Simulation summary

Task: estimate the Stillinger-Weber (force field) result for ordered Zn0.75Cd0.25S (P63mc).
Answer: formation energy referenced to the P63mc phases of CdS and ZnS 8.341 meV per atom

Task: estimate the r2SCAN result for wurtzite ZnO (P63mc) (+3% shear strain between [1-100] and [11-20]).
Answer: computed energy band gap 1.20 eV
Measurements on unstrained ZnO (hexagonal, P63mc) find a band gap of 3.3 eV.

Task: estimate the B3PW91 result for InAlN2 (R3m) (+1.5% biaxial strain in the (10-10) plane).
Answer: computed smallest valence-to-conduction band gap at the same k-point 2.092 eV
Experiment gives Al0.5In0.5N (alloy, wurtzite, P63mc) an optical gap of 2.56 eV (film, sputtered on sapphire, degenerate n-type 10^20-10^21 cm-3, Burstein-Moss shifted).

Q: What does AM05 give for KAuI2 (P63/mmc)?
A: The conduction-band effective mass is 0.53 mₑ.

Q: What does optPBE-vdW give for Cd2SnS2Se (P3m1) (remark: without LO-TO splitting)?
A: The highest phonon wavenumber at q = 0 (without LO–TO splitting) is 231 cm^-1.

Q: What does PBEsol give for YCuOS (R-3m)?
A: The average volume per atom is 15.0 Å³/atom.

Q: What does r2SCAN give for Pb3Sn2SeTe4 (I4mm) (-1.2% uniaxial strain along [100])?
A: The length of lattice vector c is 32.27 Å, the mass per unit volume is 7.293 g/cm3 and the ⟨ε_⊥⟩ is 0.346 %.

Task: estimate the AM05+SOC result for CaMg2H6 (P4/mmm) (on the lattice of SrMg2H6) (remark: without LO-TO splitting).
Answer: highest phonon wavenumber at q = 0 (without LO–TO splitting) 1531 cm^-1

Task: estimate the HSE06 result for Rb2Na2MgZn3As4 (Fmm2) (at 3 GPa).
Answer: longest Na bond length in the first coordination shell 3.186 Å and relative volume change -9.583 %

Task: estimate the MACE-MPA-0 (machine-learned potential) result for ZrRhAuZn (I-4m2).
Answer: minimum optical phonon frequency ω_min at the Γ point (imaginary modes negative) 101.3 cm^-1

Task: estimate the HSE06 result for AgSn2 (R-3m).
Answer: minimum optical phonon frequency ω_min at the Γ point (imaginary modes negative) 85.49 cm^-1

Task: estimate the r2SCAN result for Rb2HfBr4I2 (C2/m) (-2.4% uniaxial strain along [010]) (remark: without LO-TO splitting).
Answer: highest phonon wavenumber at q = 0 (without LO–TO splitting) 200 cm^-1

Task: estimate the AM05 result for ZrCuAl2 (P4/mmm).
Answer: average volume per atom 16.0 Å³/atom

Task: estimate the PBEsol+DMFT result for cubic perovskite BaMoO3 (+2.4% biaxial strain in the (001) plane).
Answer: largest paramagnetic-state d-shell local moment at long times 0.716 μB, maximum instantaneous local moment of a d shell 1.835 μB and quasiparticle mass enhancement 1.739

Task: estimate the PBEsol result for SrMgTaPt2 (I-4m2).
Answer: ΔH_f -0.53 eV/atom

Q: What does PBEsol give for Zr2AuAg (Cmmm)?
A: The ΔH_f is -0.31 eV/atom.